crystal  space group  case  method  remark  result  experiment
Sc2PdCu (110) surface  P4/mmm  4.6 Å slab  PET-OMAD-S (machine-learned potential)  -  surface energy per unit area 1.20 J/m^2  -
silver indium sulfide  Pmn2_1  -  PBEsol+D3(BJ)  -  average DOS within approximately ±0.2 eV of the Fermi level 0.070 states/eV per atom  -
HfZnGa2  P4/mmm  neutral Hf vacancy, 32-atom cell  r²SCAN  -  average outward movement of the atoms coordinating the defect site -0.105 angstrom; greatest distance moved by any host atom 0.117 angstrom  -
RaAs2O6  P-31m  -  r²SCAN  -  electron effective mass m* 0.41 m0  -
Ga4PAsSb2  I-4  S incorporated on the P sublattice, on 1 of 4 sublattice sites  HSE  doubtful: it includes the strain energy of another functional's geometry  substitutional energy 0.75 eV  -
Cd2STe  R3m  neutral S vacancy (site 3 of 4), 48-atom cell, from the pure elements  LDA  doubtful: it includes the strain energy of another functional's geometry  ΔE_f 3.00 eV  -
Ru2Ni7PtPd2  I4mm  -  GGA-PBEsol  -  average DOS within approximately ±0.4 eV of the Fermi level 1.587 states/eV per atom; spin polarization near E_F -23.05 %; VRH shear modulus G 105.7 GPa; Young's modulus (Voigt–Reuss–Hill average) 276.9 GPa; largest normal-mode wavenumber at the simulation cell's Brillouin-zone center 274.1 cm⁻¹; largest on-site spin moment 0.511 Bohr magnetons  -
Sn4GeS4Se6  P3m1  neutral antisite Se on the Sn sublattice (site 2 of 4), vs. pure elements, 45 atoms/cell  PET-OMat-S+D3(BJ) (machine-learned potential)  -  ΔE_f 1.49 eV  -
HfTaGe  I4/mmm  -  r²SCAN  -  length of lattice vector a 3.854 angstrom; lattice constant c 14.72 angstrom  -
ScIrSn  P-62m  (10-10) surface, 13.0 Å film  r²SCAN  -  average nearest-neighbor distance ⟨d_NN⟩ 2.716 angstrom; film thickness (nucleus to nucleus) 11.22 angstrom; shortest nearest-neighbor distance 2.683 angstrom  -
Ag3AsS4  Pmn21  -  GGA-PBEsol  -  onset energy of strong light absorption (abs. coeff. 10/μm) 1.462 eV; power reflection coefficient at 589 nm 27.70 %; n at 589 nm 3.070; optical constant k at λ = 589 nm 0.648; n at 193 nm 2.264; optical constant k at λ = 193 nm 1.376  -
kusachiite (copper bismuth oxide)  -  Si incorporated on the Cu sublattice, on 1 of 4 sublattice sites  HSE  not the ground state; doubtful: it includes the strain energy of another functional's geometry  substitutional energy -1.81 eV  -
Ni6Ge2Si (10-10) surface  P-62m  22.2 Å slab  GGA-PBEsol  -  average nearest-neighbor distance ⟨d_NN⟩ 2.325 angstrom; film thickness (nucleus to nucleus) 20.49 angstrom; shortest nearest-neighbor distance 2.262 angstrom  -
Ta3W3S6SbTe5  Cm  intermediate pair configuration  HSE06+D3(BJ)  doubtful: it includes the strain energy of another functional's geometry  binding energy E_b of the defect pair (negative for attraction) -0.505 eV  -
copper(I) oxide (100) surface  Cmcm  7.4 Å slab  HSE  -  E_vac − E_CBM 3.65 eV  Cu2O (Pn-3m): electron affinity 3.1 eV (approximate value)
Ga4N3As  Cm  -  r2SCAN+SOC  -  calculated band-gap energy 0.00 eV  -